DFT results

We ran HSE06 hybrid DFT on a (100)-oriented surface of Sc2NiIn2Sn4 [Cmmm] (8.5 Å film) and found that its electronic DOS in a window of about ±0.2 eV centered on the Fermi energy is 0.504 states/eV per atom.

When the (001) surface of Sc6Ru5Ag [Immm] (6.7 Å film) is calculated with DFT (PBEsol), the electronic DOS in a window of about ±0.2 eV centered on the Fermi energy is 0.975 states/eV per atom.